Simulation summary

[DFT-r2SCAN] underdense amorphous InGaZnO₄ of density 5.24 g/cm³, O atom (bonded to 3 In; 3.34 Å from the defect) at interstitial H (charge -1; as H on metal; nearest metals Ga at 1.6 Å, Zn at 1.7 Å, In at 3.3 Å, Ga at 3.4 Å and In at 3.4 Å) (remark: not checked against measurements; a learned potential made the glass; usually not the lowest form at this charge; without the cell's charged background, about 0.2 eV higher per unit of positive charge; with the core hole its sign may differ): initial-state O 1s core-level shift (CLS) from the mean O binding energy in the defect-free film = -0.31 eV, O 1s BE shift (initial state only, same atom, defective minus pristine) = 0.02 eV